Calculated properties

compound, system, functional, remark, result
Al(CH₃)₃F adsorbate on Mo(111), -, rev-vdW-DF2, "this method missed its lab check; some starts fell apart, so it may be short-lived", "formation energy referenced to solid Al and gas-phase CH₄, HF and H₂ -1.41 eV"
"H2O impurity (one molecule, intact or as two OH) in amorphous 2:3:1 In-Ga-Zn oxide", "at a site beside a void where it rests at charge 0 as two hydroxyls, with O bonded to Ga at 2.03 Å, In at 2.29 Å, In at 2.57 Å, and O bonded to Zn at 2.08 Å, In at 2.16 Å, Ga at 2.28 Å, Fermi level at the conduction band minimum, against water vapour", DD-PBE0, "a learned potential made the glass; not checked against measurements, and a related check on crystals missed; without dispersion; one site in one model", defect formation energy E^f[X^q] for q = 0 -0.68 eV
Co(tmeda) adsorbed on Co(0001), tmeda: tetramethylethylenediamine, optB88-vdW//rev-vdW-DF2, the same calculation in rev-vdW-DF2 missed its lab check, "formation energy referenced to solid Co and gas-phase CH₄, NH₃ and H₂ 4.30 eV"
Cl on O's site in amorphous InGaZnO4 of low density (4.75 g/cm³), "at an O site originally bonded to Ga at 1.83 Å, Zn at 2.00 Å, In at 2.06 Å, Fermi level at the conduction band minimum, against ½Cl2 and ½O2", HSE06 (relaxed in HSE06), a learned potential made the glass; not checked against measurements; one site in one model, defect formation energy E^f[X^q] for q = +1 1.80 eV
N on O's site in amorphous In-Ga-Zn oxide (In:Ga:Zn = 2:1:2), "at an O site originally bonded to Ga at 1.82 Å, Ga at 1.85 Å, Zn at 1.98 Å, Fermi level at the conduction band minimum, against ½N2 and ½O2", HSE06, "a learned potential made the glass; not checked against measurements, and a related check on crystals missed; a single hole may be bound too weakly; one site in one model", defect formation energy E^f[X^q] for q = 0 4.61 eV
CH2CNHC adsorbed on Ru(0001), -, rev-vdW-DF2, this method missed its lab check, "E_form (ref. CH₄(g), NH₃(g), H₂(g)) 3.07 eV"
SiHCH₃ on Si-terminated TaSi₂(101̄2), -, optB88-vdW//rev-vdW-DF2, the same calculation in rev-vdW-DF2 missed its lab check; the surface itself rearranges, "E_form (ref. CH₄(g), SiH₄(g), H₂(g)) -0.71 eV"
aluminum amidinate Al(iPr-amd)(C₂H₅) on the CoAl (110) surface terminated by aluminum and cobalt, "iPr-amd: N,N'-diisopropylacetamidinate", optB88-vdW//rev-vdW-DF2, the same calculation in rev-vdW-DF2 missed its lab check, "formation energy referenced to solid Al and gas-phase CH₄, NH₃ and H₂ 4.64 eV"
CH3N(CH2)CH2 adsorbed on Cu(111), -, optB88-vdW//rev-vdW-DF2, the same calculation in rev-vdW-DF2 missed its lab check, "E_form (ref. CH₄(g), NH₃(g), H₂(g)) 3.45 eV"
NiCp adsorbed on Ni(111), -, optB88-vdW//rev-vdW-DF2, the same calculation in rev-vdW-DF2 missed its lab check, "formation energy (reference species: Ni(s), CH₄(g), H₂(g)) 5.14 eV"
COOH adsorbate on Ir(211), -, RPBE//rev-vdW-DF2, the same calculation in rev-vdW-DF2 missed its lab check, "E_form (ref. H₂O(g), CH₄(g), H₂(g)) 1.33 eV"
SiH₂SiH₂ on Si-terminated NbSi₂(101̄2), -, rev-vdW-DF2, this method missed its lab check; an adsorbate has partly split, formation energy relative to SiH₄(g) and H₂(g) -1.61 eV
Ir(cyclo[C(CHCH3)CHCHCHCH]) adsorbed on Al/Ir-terminated IrAl(110), -, RPBE//rev-vdW-DF2, the same calculation in rev-vdW-DF2 missed its lab check, "formation energy (reference species: Ir(s), CH₄(g), H₂(g)) 8.88 eV"
Rh surface vacancy at the fcc Rh (110) surface, "ideal, unreconstructed surface", PBEsol, not checked against measurements, E_f (relative to bulk) 0.57 eV
CH₃CH on Al-terminated RuAl(100), -, RPBE//rev-vdW-DF2, the same calculation in rev-vdW-DF2 missed its lab check, formation energy relative to CH₄(g) and H₂(g) 2.28 eV
near-interfacial H_i defect in an a-HfO₂/a-InGaZn₄O₇ stack, "1.6 Å from interface 2 in a-InGaZn₄O₇, bonded to 1 O for q = +1 and to 1 Hf + 2 Zn for q = -1, EF at the VBM of a-InGaZn₄O₇, relative to H₂ molecules", HISS, one site in one model; not checked against measurements, E^f (q = +1) -3.86 eV
COOH adsorbate on the Co/Si-terminated CoSi₂(110) facet, -, optB88-vdW//rev-vdW-DF2, the same calculation in rev-vdW-DF2 missed its lab check, "E_form (ref. H₂O(g), CH₄(g), H₂(g)) 1.04 eV"
N on O's site in amorphous In-Ga oxide (In:Ga = 3:1), "mean over 4 sites with 3 In + 1 Ga around the defect's anion, Fermi level at the conduction band minimum, against ½N2 and ½O2", HSE06, "a learned potential made the glass; not checked against measurements, and a related check on crystals missed; a single hole may be bound too weakly", defect formation energy E^f[X^q] for q = 0 4.92 eV
N(CH₃)₂* on mixed Ru/Si-terminated RuSi(110) (CsCl structure), -, rev-vdW-DF2, this method missed its lab check, "E_form (ref. CH₄(g), NH₃(g), H₂(g)) 1.49 eV"
substitutional F at the O site in a-InGaZnO with In:Ga:Zn = 3:1:1, "O position, pre-defect bond distances (Å): 1.86 (Ga), 2.06 (Zn), 2.34 (In), 2.48 (In), EC − EF = 0, ref. ½F₂ and ½O₂", r²SCAN, a learned potential made the glass; not checked against measurements; one site in one model, defect formation energy E^f[X^q] for q = +1 -1.82 eV
Ti(N(CH3)2)2 adsorbed on Si/Ti-terminated C54-TiSi2(131) (axes a < b < c), -, optB88-vdW//rev-vdW-DF2, the same calculation in rev-vdW-DF2 missed its lab check, "formation energy referenced to solid Ti and gas-phase CH₄, NH₃ and H₂ -0.30 eV"
cyclo[CCHCHCHCH] adsorbed on Hf/N-terminated HfN(100), -, optB88-vdW//rev-vdW-DF2, the same calculation in rev-vdW-DF2 missed its lab check; the program warned about an electronic state, formation energy relative to CH₄(g) and H₂(g) 4.54 eV
Cl interstitial in amorphous Ga-Zn-O (Ga:Zn = 1:1), "site where it sits as a chloride ion in charge state -1, Cl bonded to two Zn atoms at 2.19 and 2.84 Å, EF at the CBM, relative to ½Cl₂", HSE06, a learned potential made the glass; not checked against measurements; one site in one model; includes a lasting rearrangement of the glass, defect formation energy E^f[X^q] for q = -1 -1.90 eV
Mo(HN(CH3)2)(NH) adsorbed on Mo/N-terminated β-Mo2N(001), -, RPBE//rev-vdW-DF2, the same calculation in rev-vdW-DF2 missed its lab check, "formation energy referenced to solid Mo and gas-phase CH₄, NH₃ and H₂ 2.80 eV"
Al(CH₂CHCH₂)(C₂H₅) adsorbate on the Al/Rh-terminated RhAl(110) facet, -, RPBE//rev-vdW-DF2, the same calculation in rev-vdW-DF2 missed its lab check; a bond is so stretched that an adsorbate may be little more than its pieces, "formation energy (reference species: Al(s), CH₄(g), H₂(g)) 4.03 eV"
F interstitial in amorphous In-Ga-O (In:Ga = 1:2), "site occupied as fluoride at defect charge -1, F lying 1.99 Å from one Ga and 2.17 and 2.26 Å from two In cations, electron chemical potential at the CBM, ½F₂ reference state", HISS, a learned potential made the glass; not checked against measurements; one site in one model, defect formation energy E^f[X^q] for q = -1 -3.61 eV
(O₂)_i in a-InGaO (In:Ga = 1:1), "cavity-adjacent position occupied in the 0 charge state by spin-triplet O₂, both O atoms uncoordinated by metal, εF at the CBM, chemical potential taken from O₂ gas", HSE06, "a learned potential made the glass; not checked against measurements, and a related check on crystals missed; without dispersion; one site in one model", defect formation energy E^f[X^q] for q = 0 1.27 eV; defect formation energy E^f[X^q] for q = -1 0.73 eV; defect formation energy E^f[X^q] for q = -2 0.22 eV
CH₃NCH on Si-terminated NiSi₂(111), -, RPBE//rev-vdW-DF2, the same calculation in rev-vdW-DF2 missed its lab check, "E_form (ref. CH₄(g), NH₃(g), H₂(g)) 3.32 eV"
interstitial N₂ molecule in amorphous In-Ga-Zn oxide (In:Ga:Zn = 4:2:3), "at a site beside a void where it rests at charge 0 as an N2 molecule, with N bonded to Zn at 2.23 Å, and N bonded to Zn at 2.36 Å, Fermi level at the conduction band minimum, against N2 gas", r²SCAN, a learned potential made the glass; not checked against measurements; without dispersion; one site in one model, defect formation energy E^f[X^q] for q = 0 1.36 eV
interstitial Cl in amorphous In-Ga-Zn oxide (In:Ga:Zn = 1:1:2), "at a site where it rests at charge -1 as a chloride ion, with Cl bonded to Zn at 2.25 Å, Zn at 2.37 Å, Zn at 2.55 Å, Fermi level at the conduction band minimum, against ½Cl2", HSE06, a learned potential made the glass; not checked against measurements; one site in one model, defect formation energy E^f[X^q] for q = -1 -0.61 eV
vacant O site in amorphous In–Ga–Zn oxide (In:Ga:Zn = 2:1:3), "averaged over 4 sites, each O site surrounded by 3 In + 1 Zn, Fermi level at the conduction band minimum, referenced to ½O₂", HSE06, a learned potential made the glass; not checked against measurements, defect formation energy E^f[X^q] for q = +2 3.08 eV
F interstitial in amorphous In-Zn-O (In:Zn = 1:2), "mean over sites, Fermi level at the conduction band minimum, against ½F₂", HSE06 (relaxed in HSE06), a learned potential made the glass; not checked against measurements, defect formation energy E^f[X^q] for q = -1 -2.92 eV